[r2SCAN meta-GGA] Mn1 Pd3 Zr4 (P4/mmm): average QTAIM atomic volume of Zr = 15.4 Å^3, average QTAIM atomic volume of Mn = 19.4 Å^3, average QTAIM atomic volume of Pd = 22.5 Å^3
[r²SCAN+rVV10] Al1 Se1 Sn1 (R-3m): Al 3p orbital occupancy per atom = 1.6, Sn 5s orbital occupancy per atom = 1.3, tin 5s band centre (filled states only, Fermi level at zero) = -8.41 eV, Sn 5p orbital occupancy per atom = 2.8, tin 5p band centre (filled states only, Fermi level at zero) = -3.50 eV, Se 4p orbital occupancy per atom = 4.5
[r2SCAN meta-GGA] Ir1 Ru3 Zr4 (Pmmm): ε2^inter(3 eV) = 18, ε2^inter(5 eV) = 14
[r2SCAN meta-GGA] Ge4 Hf5 (P6_3/mcm): heat of formation = -0.7 eV/atom
[r2SCAN meta-GGA] Ga1 P2 Se3 Y6 (C2/m): plasma frequency = 3.03 eV, √⟨v_F²⟩ = 5.63 ×10⁵ m/s, bulk resistivity × electron mean free path = 31.8 ×10⁻¹⁶ Ω m², minimum plasma frequency = 2.71 eV, largest principal value of ωp = 3.18 eV, resistivity scaling figure of merit ρλ for the best axis = 29.1 ×10⁻¹⁶ Ω m²
[r²SCAN+rVV10 shifted to the HSE06 gap] C13H18N4O2 (P-1): refractive index for 589 nm light polarised at an angle of 12° to the b-axis = 1.57, principal refractive index at 589 nm (axis nearly normal to the ab plane) = 1.73, refractive index at 589 nm in a direction 26° from the a axis = 1.89
[r2SCAN meta-GGA] B2 Ba1 La1 Pt8 (P6/mmm): heat of formation = -0.8 eV/atom
[r²SCAN shifted to the HSE06 gap] B2 Ca1 O8 Si2 (P-1): photon energy hν at the 1 per micron onset of direct absorption = 8.64 eV, theoretical absorption threshold measured from the band-gap energy = 0.62 eV, photon energy hν at the 10 per micron onset of direct absorption = 9.18 eV, α_dir(589 nm) = 0.00 per μm, ideal PCE at 0.5 μm absorber thickness (direct transitions only) = 0.0 %
[r2SCAN meta-GGA] ZrNb3Fe8 (R3m): logarithmic volume derivative of the magnetic moment = 1.20, bulk modulus of elasticity = 165 GPa
[r2SCAN meta-GGA] Mn2 Pt1 Ti3 (P4/mmm): ⟨q_Bader⟩(Ti) = 1.27 e, ⟨q_Bader⟩(Mn) = -1.14 e, ⟨q_Bader⟩(Pt) = -1.52 e
[r2SCAN meta-GGA] CaYCu3 (Cmcm): CIE L* = 84, CIE 1976 a* coordinate = 4, b* coordinate in CIELAB colour space = 15, CIELAB chroma C* = 15
[r²SCAN+rVV10] As2 Ca1 Mg1 Sn1 (Cmc2_1): effective electron mass in the a direction = 0.16 m0, electron effective mass me* along the c direction = 0.38 m0, electron effective mass along the b axis = 0.48 m0
[r2SCAN meta-GGA] Ba3 Hf1 O9 Sc2 (P-3m1): electric field gradient Vzz at Sc = 0.01 ×10²¹ V/m², electric field gradient Vzz at Hf = -1.13 ×10²¹ V/m², EFG asymmetry parameter η at the Hf site = 0.00, Hf quadrupolar coupling constant CQ (absolute value) = 91.8 MHz, highest Hf NQR frequency = 19.7 MHz
[r2SCAN meta-GGA] Ca2 N5 Np1 Tc1 (Cmc2_1): NN Tc–N separation = 1.71 angstrom, NN Np–N separation = 2.14 angstrom, NN Ca–N separation = 2.41 angstrom
[r2SCAN meta-GGA] Ag1 Mg11 Sr1 (C2/m): Sr 4d PDOS at EF (states/eV/Sr atom) = 1.42, Ag 4d PDOS at EF (states/eV/Ag atom) = 0.031
[r²SCAN shifted to the HSE06 gap] Ag1 Ba3 Bi1 O6 (R-3c): ordinary-ray index of refraction at a wavelength of 589 nm = 2.08, refractive index n in the crystallographic c direction at λ = 589 nm = 2.14
[r2SCAN meta-GGA] Al1 Ir2 Mg2 (P4/mbm): NN Ir–Al separation = 2.44 angstrom, NN Mg–Ir separation = 2.73 angstrom
[HSE06 hybrid DFT] Mg1 O20 P4 V4 (P-1): theoretical minimum direct energy gap = 1.68 eV
[r²SCAN+rVV10 shifted to the HSE06 gap] C10H12N4O5S2Zn (C2/c): real part of the refractive index for E ∥ b at 589 nm = 1.66, refractive index at 589 nm in a direction 30° from the a axis = 1.84, n(589 nm) at 28° from c = 1.89
[r²SCAN+U+rVV10 shifted to the HSE06 gap] Cl6 Cs1 Np1 V1 (P312): photon energy hν at the 1 per micron onset of direct absorption = 4.48 eV, theoretical absorption threshold measured from the band-gap energy = 0.70 eV, photon energy hν at the 10 per micron onset of direct absorption = 5.07 eV, α_dir(589 nm) = 0.00 per μm, ideal PCE at 0.5 μm absorber thickness (direct transitions only) = 0.0 %
[r2SCAN meta-GGA] Mg1 Y1 Zn1 (P6_3/mmc): electric field gradient Vzz at Y = -2.87 ×10²¹ V/m², EFG asymmetry parameter η at the Y site = 0.00, electric field gradient Vzz at Mg = 0.07 ×10²¹ V/m², EFG asymmetry parameter η at the Mg site = 0.00, Mg quadrupolar coupling constant CQ (absolute value) = 0.336 MHz, highest Mg NQR frequency = 0.101 MHz
[r2SCAN meta-GGA] Al3 Co1 Sc4 (P4/mmm): atomic volume = 18 Å3/atom
[r2SCAN meta-GGA] Sc6In2BO (Fm-3m): average QTAIM atomic volume of Sc = 12.4 Å^3, average QTAIM atomic volume of In = 40.2 Å^3, average QTAIM atomic volume of B = 20.3 Å^3, average QTAIM atomic volume of O = 13.0 Å^3
[r2SCAN meta-GGA] Al1 As2 Ni7 Sb2 (I4/mmm): average QTAIM atomic volume of Ni = 13.0 Å^3, average QTAIM atomic volume of Al = 5.2 Å^3, average QTAIM atomic volume of Sb = 22.1 Å^3, average QTAIM atomic volume of As = 20.2 Å^3